Computed values

With HSE06@PBE, we obtain for a (10-10)-oriented surface of wurtzite MgTe (16.0 Å thick layer) an EA of 3.15 eV.